Na2Ti3O7 (sodium trititanate) (space group P2_1/m, monoclinic) | RPBE | highest zone-centre mode frequency (LO/TO splitting included): 891 cm⁻¹
CdO (cadmium oxide) (space group Fm-3m, cubic) | HSE06+D3 | highest zone-centre mode frequency (LO/TO splitting included): 490 cm⁻¹ | Γ-point LO phonon wavenumber: 490 cm⁻¹; vs observed: zone-centre LO phonon = 527 cm⁻¹ (cubic)
cubic cobalt(II) oxide (space group Fm-3m, cubic) | LDA (remark: the same as without the splitting, since it is a metal in LDA) | highest zone-centre mode frequency (LO/TO splitting included): 376 cm⁻¹; vs observed: zone-centre LO phonon = 552 cm⁻¹ (rock-salt, 298 K, IR reflectance)
URu2Si2 (space group I4/mmm, tetragonal) | BEEF-vdW (remark: the same as without the splitting, since it is a metal in BEEF-vdW) | highest zone-centre mode frequency (LO/TO splitting included): 423 cm⁻¹